* Li/In co-substituted wurtzite ZnO with cation-site fractions of 8.33% Li and 8.33% In, stress-free, one quasi-random Zn40Li4In4O48 cell: r2SCAN+rVV10 average effective coordination number of O 4.0, average first-shell bond length of O 1.977 Å
* Pca2₁ Hf$_{0.5}$Zr$_{0.5}$O$_2$ with 6.25% Al on cation sites, compensated by vacancies on 1.56% of O sites, (111) film at +1% biaxial strain, one quasi-random Hf15Zr15Al2O63 cell: r2SCAN+rVV10 average effective coordination number of O 3.3, average first-shell bond length of O 2.117 Å
* tetragonal P42/nmc Hf$_{0.5}$Zr$_{0.5}$O$_2$ with C substituting 6.25% of the cations, stress-free, one quasi-random Hf15Zr15C2O64 cell: r2SCAN+rVV10 (remark: the tetragonal cell is distorted, and is tetragonal only on average) average effective coordination number of O 3.1, average first-shell bond length of O 2.053 Å
* yttrium-doped rocksalt Zn$_{0.67}$Mg$_{0.33}$O, dopant site fraction 4.17%, compensating cation-vacancy site fraction 2.08%, stress-free, one quasi-random Zn29Mg16Y2O48 cell: r2SCAN+rVV10 average effective coordination number of O 5.8, average first-shell bond length of O 2.124 Å
* tetragonal (P42/nmc) ZrO2 with Al on 6.25% of the cation sites and Ta on 6.25% of the cation sites, clamped to the polar phase's (001) plane at -2% biaxial strain, in its own lowest orientation, one quasi-random Zr28Al2Ta2O64 cell: r2SCAN+rVV10 (remark: the tetragonal cell is distorted, and is tetragonal only on average) average effective coordination number of O 3.1, average first-shell bond length of O 2.093 Å
* orthorhombic antipolar Hf$_{0.5}$Zr$_{0.5}$O$_2$ (space group No. 61, Pbca) containing scandium on 12.5% of its cation sites and charge-balancing oxygen vacancies on 3.12% of its O sites, stress-free, one quasi-random Hf14Zr14Sc4O62 cell: r2SCAN+rVV10 average effective coordination number of O 3.4, average first-shell bond length of O 2.133 Å
* tetragonal (P42/nmc) ZrO$_2$ co-doped with 6.25 at.% Si and 6.25 at.% Sn (cation basis), stress-free, one quasi-random Zr28Si2Sn2O64 cell: r2SCAN+rVV10 (remark: the tetragonal cell is distorted, and is tetragonal only on average) average effective coordination number of O 2.9, average first-shell bond length of O 2.073 Å
* P21/c HfO$_2$ co-doped with 6.25% Al and 6.25% Y on the cation sublattice, charge-compensated by vacancies on 3.12% of O sites, stress-free, one quasi-random Hf28Al2Y2O62 cell: r2SCAN+rVV10 average effective coordination number of O 3.3, average first-shell bond length of O 2.107 Å
* B3 (zinc blende) AlN substitutionally doped with 2.08 cation% Mg and 2.08 anion% O, stress-free, one quasi-random Al47MgN47O cell: r2SCAN+rVV10 average effective coordination number of O 3.8, average first-shell bond length of O 1.926 Å
* antipolar o-HfO$_2$ (Pbca) containing 12.5% La and 6.25% Ge on a cation basis plus compensating V_O on 3.12% of the O sublattice, stress-free, one quasi-random Hf26La4Ge2O62 cell: r2SCAN+rVV10 average effective coordination number of O 3.1, average first-shell bond length of O 2.108 Å
* polar orthorhombic (Pca21) Hf0.5Zr0.5O2 with Ga on 6.25% of the cation sites and compensating vacancies on 1.56% of the O sites, clamped to the polar phase's (001) plane at -3% biaxial strain, in its own lowest orientation, one quasi-random Hf15Zr15Ga2O63 cell: r2SCAN+rVV10 average effective coordination number of O 3.3, average first-shell bond length of O 2.113 Å
* polar orthorhombic (Pca21) Hf0.5Zr0.5O2 with Ti on 6.25% of the cation sites, clamped to the polar phase's (001) plane at -1% biaxial strain, in its own lowest orientation, one quasi-random Hf15Zr15Ti2O64 cell: r2SCAN+rVV10 average effective coordination number of O 3.4, average first-shell bond length of O 2.119 Å
* antipolar orthorhombic (Pbca) Hf0.5Zr0.5O2 with Mn on 6.25% of the cation sites and compensating vacancies on 3.12% of the O sites, stress-free, one quasi-random Hf15Zr15Mn2O62 cell: r2SCAN+rVV10 average effective coordination number of O 3.4, average first-shell bond length of O 2.134 Å
* tetragonal (P42/nmc) Hf$_{0.5}$Zr$_{0.5}$O$_2$:Gd with Gd at a cation-site fraction of 6.25% and compensating V_O at an O-site fraction of 1.56%, clamped to the polar phase's (001) plane at +3% biaxial strain, in its own lowest orientation, one quasi-random Hf15Zr15Gd2O63 cell: r2SCAN+rVV10 (remark: the tetragonal cell is distorted, and is tetragonal only on average) average effective coordination number of O 3.3, average first-shell bond length of O 2.158 Å
* Pca2₁ Hf$_{0.5}$Zr$_{0.5}$O$_2$ with 6.25% La on cation sites, compensated by vacancies on 1.56% of O sites, clamped to the polar phase's (001) plane at -2% biaxial strain, in its own lowest orientation, one quasi-random Hf15Zr15La2O63 cell: r2SCAN+rVV10 average effective coordination number of O 3.3, average first-shell bond length of O 2.138 Å
* charge-compensated Y/Ge co-doped polar orthorhombic HfO$_2$ (Pca2_1) with Y on 12.5% and Ge on 6.25% of cation sites and vacancies on 3.12% of O sites, stress-free, one quasi-random Hf26Y4Ge2O62 cell: r2SCAN+rVV10 average effective coordination number of O 3.1, average first-shell bond length of O 2.099 Å
* Ba/Mo co-substituted ZrO$_2$ (monoclinic, P21/c) with cation fractions of 6.25% and 6.25%, respectively, stress-free, one quasi-random Zr28Ba2Mo2O64 cell: r2SCAN+rVV10 (remark: the monoclinic phase is strongly distorted) average effective coordination number of O 3.0, average first-shell bond length of O 2.104 Å
* nonpolar orthorhombic Pbcn HfO$_2$ co-doped with 6.25 cat.% La and 6.25 cat.% Al and charge-compensated by vacancies on 3.12% of the oxygen sites, stress-free, one quasi-random Hf28La2Al2O62 cell: r2SCAN+rVV10 average effective coordination number of O 2.8, average first-shell bond length of O 2.063 Å
* tetragonal (P42/nmc) ZrO$_2$ co-doped with 12.5 at.% Ga and 12.5 at.% Ta (cation basis), stress-free, one quasi-random Zr24Ga4Ta4O64 cell: r2SCAN+rVV10 average effective coordination number of O 2.9, average first-shell bond length of O 2.084 Å
* monoclinic (P21/c) Hf0.5Zr0.5O2 with Y on 6.25% of the cation sites and compensating vacancies on 1.56% of the O sites, clamped to the polar phase's (001) plane at +1% biaxial strain, in its own lowest orientation, one quasi-random Hf15Zr15Y2O63 cell: r2SCAN+rVV10 average effective coordination number of O 3.4, average first-shell bond length of O 2.143 Å
* tetragonal (P42/nmc) HfO$_2$ co-doped with 6.25 at.% La and 6.25 at.% Nb (cation basis), stress-free, one quasi-random Hf28La2Nb2O64 cell: r2SCAN+rVV10 (remark: the tetragonal cell is distorted, and is tetragonal only on average) average effective coordination number of O 3.2, average first-shell bond length of O 2.130 Å
* orthorhombic antipolar Hf$_{0.5}$Zr$_{0.5}$O$_2$ (space group No. 61, Pbca) containing calcium on 3.12% of its cation sites and charge-balancing oxygen vacancies on 1.56% of its O sites, clamped to the polar phase's (111) plane at +1% biaxial strain, in its own lowest orientation, one quasi-random Zr16Hf15CaO63 cell: r2SCAN+rVV10 average effective coordination number of O 3.4, average first-shell bond length of O 2.147 Å
* Hf$_{0.5}$Zr$_{0.5}$O$_2$ in the monoclinic P21/c structure, Sc content 6.25% of cation sites, oxygen-vacancy content 1.56% compensating and 1.56% uncompensated, per oxygen site, stress-free, one quasi-random Hf15Zr15Sc2O62 cell: r2SCAN+rVV10 average effective coordination number of O 3.4, average first-shell bond length of O 2.130 Å
* polar orthorhombic (Pca21) HfO2 with Al on 6.25% of the cation sites and Ta on 6.25% of the cation sites, stress-free, one quasi-random Hf28Al2Ta2O64 cell: r2SCAN+rVV10 average effective coordination number of O 3.3, average first-shell bond length of O 2.106 Å